{"compound": "carbon-doped GaAlAs2 (P-4m2) containing 3.4×10²⁰ cm⁻³ of substitutional C_Al (3.12% of that sublattice)", "system": "ordered alloy, periodic array of neutral dopants, at the undoped r2SCAN lattice, no spin-orbit coupling", "method": "LAK on r²SCAN geometries", "remark": "not checked against measurements", "energy of the Γ valley above the CBM (undoped) [eV]": 0.144, "doping-induced shift of the Γ valley relative to the conduction band edge [eV]": 0.088, "E_c(0.94 of Γ→M) − E_CBM in the undoped host [eV]": 0.248, "change upon doping in the energy offset from the CBM of the conduction valley at fractional position 0.94 on the path from Γ to M [eV]": 0.036}
{"compound": "GaAlAs2 (P-4m2) with Zn on 6.25% of the Al sites (6.8×10²⁰ cm⁻³)", "system": "ordered alloy, periodic array of neutral dopants, at the undoped r2SCAN lattice, no spin-orbit coupling", "method": "r2SCAN", "remark": "not checked against measurements", "energy of the Γ valley above the CBM (undoped) [eV]": 0.074, "doping-induced shift of the Γ valley relative to the conduction band edge [eV]": -0.005, "E_c(0.94 of Γ→M) − E_CBM in the undoped host [eV]": 0.304, "change upon doping in the energy offset from the CBM of the conduction valley at fractional position 0.94 on the path from Γ to M [eV]": 0.022}